Simulation summary

When AuSb3 (space group R-3m) is calculated with isotropic Eliashberg theory in r2SCAN, the superconducting critical temperature T_c (isotropic Migdal–Eliashberg, r2SCAN) is 5.9 K. In the lab, Au0.25Sb0.75 (alloy, simple cubic, Pm-3m) shows a superconducting temperature of 6.7 K (metastable, splat-cooled). When CaHfPt2 (space group P4/mmm) is calculated with isotropic Eliashberg theory in r2SCAN, the superconducting critical temperature T_c (isotropic Migdal–Eliashberg, r2SCAN) is 0.0 K. We ran isotropic Eliashberg theory in r2SCAN on Ca2NiPd2 (space group Cmce) and found that its superconducting critical temperature T_c (isotropic Migdal–Eliashberg, r2SCAN) is 0.0 K. When Cu3SeBr2 (space group Imm2) is calculated with isotropic Eliashberg theory in r2SCAN, the superconducting critical temperature T_c (isotropic Migdal–Eliashberg, r2SCAN) is 0.0 K.